Formula	Symmetry	Case	Method	Remark	Energy of substitution [eV]
Li₇Mg	P6̄m2	Ag-for-Mg substitution (Ag_Mg), 1 in every 6 substituted	GGA-PBEsol	-	-0.3
RuAl2	I4/mmm	Au substituting for Ru, 1 in 9	MACE-MPA-0 (machine-learned potential)	-	2.0
CuBi	P6₃/mmc	Si-for-Bi substitution (Si_Bi), 1 in every 16 substituted	GGA-PBEsol	-	0.4
NbSiC₂	P3m1	Mo-for-Nb substitution (Mo_Nb) (site 2 of 2), 1 in every 8 substituted	GGA-PBEsol	doubtful: it includes the strain energy of another functional's geometry	0.7
zinc-blende SiGe	F4̄3m	In-for-Si substitution (In_Si), 1 in every 27 substituted	PET-OMat-S (machine-learned potential)	-	0.9
tungsten sulfoselenide (WSeS)	P6̄m2	Cl-for-S substitution (Cl_S), 1 in every 8 substituted	PBE+D3(BJ)	-	1.7
MgGa₃	P6₃/mmc	Cd-for-Mg substitution (Cd_Mg), 1 in every 6 substituted	SCAN	doubtful: it includes the strain energy of another functional's geometry	1.1
In₂TeSe	P6₃mc	Sn-for-In substitution (Sn_In) (next to 1 In and 3 Te), 1 in every 16 substituted	DFT-LDA	doubtful: it includes the strain energy of another functional's geometry	0.8
CoAg₂Al₃	P3m1	B-for-Al substitution (B_Al) (site 3 of 3), 1 in every 12 substituted	GGA-PBE	-	1.5
rock-salt scandium nitride	-	Si-for-N substitution (Si_N), 1 in every 16 substituted	MACE-MPA-0 (machine-learned potential)	-	6.2
Hf3ZrS5Se3	Cm	Sc substituting for Hf (next to 4 S and 2 Se), 1 in 6	GGA-PBE	doubtful: it includes the strain energy of another functional's geometry	0.4
Mg₂Zn₃Te₅	Cm	Bi-for-Zn substitution (Bi_Zn) (site 3 of 3), 1 in every 9 substituted	r²SCAN	doubtful: it includes the strain energy of another functional's geometry	2.4
WSeTe	P6₃mc	Sn-for-W substitution (Sn_W), -1.5% biaxial strain in the (0001) plane, 1/8 doping	PBE+D3(BJ)	-	3.4
SnSi4C5	P3m1	B substituting for Si (site 3 of 4), 1 in 12	GGA-PBEsol	-	2.5
HfTi₃O₈	C222	P-for-O substitution (P_O) (site 1 of 3), 1 in every 24 substituted	GGA-PBEsol	-	7.0
AlInN₂	P3m1	O-for-N substitution (O_N) (site 2 of 6), 1 in every 24 substituted	SevenNet-l3i5+D3(BJ) (machine-learned potential)	-	-3.6
aluminum antimonide (AlSb)	-	As-for-Sb substitution (As_Sb), 1 in every 16 substituted	GGA-PBE	doubtful: it includes the strain energy of another functional's geometry	-0.5
Hf2TiVO8	Pm	Cl substituting for O (site 3 of 8), 1 in 16	GGA-PBEsol	-	2.5
ThPdSn	F4̄3m	La-for-Th substitution (La_Th), 1 in every 8 substituted	r²SCAN	-	0.2
CdSnSb₂	R3m	Al-for-Sn substitution (Al_Sn), 1 in every 7 substituted	r²SCAN	doubtful: it includes the strain energy of another functional's geometry	-0.3
lithium gallium selenide (LiGaSe₂)	Pna2₁	I-for-Se substitution (I_Se) (site 1 of 2), 1 in every 16 substituted	DFT-LDA	doubtful: it includes the strain energy of another functional's geometry	1.2
RbZn₄As₃	P4/mmm	Cs-for-Rb substitution (Cs_Rb), 1 in every 4 substituted	SevenNet-0+D3(BJ) (machine-learned potential)	-	0.0
fluorite-type Al₂Cu	-	Zn-for-Al substitution (Zn_Al), 1 in every 16 substituted	SCAN	doubtful: it includes the strain energy of another functional's geometry	0.5
MoTe₄Br	P1̄	P-for-Te substitution (P_Te) (site 1 of 4), 1 in every 16 substituted	r2SCAN+D3(BJ)	-	1.0
glaserite-type K₃NaSe₂O₈	-	Te-for-Se substitution (Te_Se), 1 in every 6 substituted	DFT-LDA	doubtful: it includes the strain energy of another functional's geometry	0.4
orthorhombic ruthenium ditelluride	-	Fe-for-Ru substitution (Fe_Ru), 1 in every 8 substituted	GGA-PBE	doubtful	0.5
GaZnInO4	R3m	P substituting for O (next to 1 Ga and 3 In), 1 in 16	GGA-PBEsol	doubtful	6.3
Hf4ZrN5	C2/m	C substituting for N (site 3 of 3), 1 in 15	GGA-PBEsol	-	1.5
Al4GeO8	C2/m	Co substituting for Al (6-fold site), 1 in 8	GGA-PBEsol	doubtful	5.5
InGa₃Se₄	-	Ge-for-In substitution (Ge_In) in a sheet, 1 in every 4 substituted	PET-OMat-S (machine-learned potential)	-	0.7
Nb₄VC₂N₃	P6̄m2	Ti-for-vanadium substitution (Ti_V), 1 in every 4 substituted	TPSS	doubtful: it includes the strain energy of another functional's geometry	-0.2
HfZrSi₂O₈	I4̄m2	Ta-for-Hf substitution (Ta_Hf), 1 in every 4 substituted	SevenNet-0 (machine-learned potential)	-	2.6